DFT results

Within r2SCAN meta-GGA, TaIn₅S₂ (P6̄m2, No. 187) is found to have a ρ of 7.16 g/cc, a cohesive energy per atom of 3.73 eV atom⁻¹ and a D(E_F) of 0.37 per eV per atom.
Ni₃Ga₄Si₃ (Im3̄m, No. 229) was studied in a learned potential, at 300 K with vibrations, on a structure that the potential relaxed and DFT didn't, where its MLIP atomic volume at room temperature with phonon contributions equals 14.21 Å³/atom.